Simulation summary

| Compound | Space group | System | Theory | Remark | Largest spin moment on one atom [μB] |
|---|---|---|---|---|---|
| Cl5FTl2V | I4mm | - | DFT-HSE06 | - | 1.005 |
| nickel phosphorus triselenide | R-3 | - | HSE06+D3 | not the ground state | 1.477 |
| In4Al3P7 (indium aluminum phosphide) | R3m | neutral missing indium atom (VIn) (site 4 of 4), 42-atom supercell | DFT-r2SCAN | - | 0.469 |
| H2CuSe2O6 | P21/c | Ag substituting for Cu, 1 in 4 | DFT-HSE06 | not the ground state | 0.773 |
| Cr2InCl6 (chromium indium chloride) | P-31m | (11-20) surface plane, 12.4 Å thin film | DFT (LDA) | - | 3.923 |
| BaCoS2O8 | R-3 | - | DFT-PBEsol | - | 2.588 |
| Cs2VF4 (cesium vanadium fluoride) | I4/mmm | (001) surface plane, 21.9 Å thin film | vdW-DF-C09 | not the ground state | 2.705 |
| rubidium nickel tribromide | P6_3/mmc | (10-10) surface plane, 6.3 Å thin film | WC | not the ground state | 1.380 |
| BaMnP2Se8 | P-3 | - | DFT-HSE06 | - | 3.806 |
| LiCrSe2 (lithium chromium selenide) | - | film with its surfaces parallel to the (11-20) planes, slab thickness ca. 7 Å, Miller indices {110} referred to the underlying cubic lattice | DFT-PBEsol | - | 2.937 |
| SrMnBi2 | C2 | neutral Bi vacancy (8-fold site), 32-atom cell | HISS | - | 4.518 |
| potassium manganese trichloride | P4/mbm | (100) surface plane, 10.3 Å thin film | SCAN+rVV10 | not the ground state | 4.559 |
| BaOsF6 (barium osmium fluoride) | R-3 | (11-20) surface plane, 3.7 Å thin film | AM05 | - | 1.427 |
| NbMn2S6 (niobium manganese sulfide) | C2/m | freestanding sheet, 2L | HSE06+D3(BJ) | - | 3.470 |
| ordered Ga0.375Al0.625P | Amm2 | neutral missing phosphorus atom (VP) (site 6 of 6), 32-atom supercell | DFT-PBEsol | - | 0.068 |
| MoVSe4 | P-6m2 | - | HSE06+D3(BJ)-ATM | - | 1.278 |